ZnGaInO4 (space group No. 10), magnesium at the zinc position neighboring an interstitial fluorine atom, Ga and Zn ordered in rows, charge 0, spin 1/2, about C1 symmetry, nucleus: In with 6 O at 2.16 to 2.23 Å, 5.09 Å from the atom with the most spin by PBEsol on HSE06 geometries (remark: a lower, rearranged state exists; the isotropic part lacks core polarization) => isotropic ¹¹⁵In hyperfine coupling a -7.01 MHz, axial ¹¹⁵In hyperfine coupling b (A∥ = a + 2b) -0.17 MHz
c-In2O3, nitrogen at the oxygen position neighboring an interstitial hydrogen atom, charge +1, spin 1/2, about C1 symmetry, nucleus: In with 4 O at 2.07 to 2.23 Å and 1 N at 2.15 Å, 2.15 Å from the atom with the most spin by HSE06 (remark: this charge is never the stable one; the isotropic part lacks core polarization) => isotropic ¹¹⁵In hyperfine coupling a -204 MHz, axial ¹¹⁵In hyperfine coupling b (A∥ = a + 2b) -3.74 MHz